Simulation summary

am-SiO2 with a surface OH concentration of 4.1 per nm², C atom (in C4H10AlO; bonded to 3 H and Al) of the adsorbed product of the step O-H* + AlMe2(OiPr) → O-AlMe(OiPr)* + CH4, 0.69 nm⁻² coverage by r2SCAN on r2SCAN+rVV10 geometries (remark: one small patch, and a learned potential made the glass; the surface is metastable, as it has a lower form; the product may have lower forms) → net Bader charge of the carbon atom in the ground state -0.76 e, Bader charge on C in the core-hole state, including the charge of the hole -1.38 e, change in adsorbate Bader electron population from the ground state to the core-hole state (overestimates electron transfer) 0.08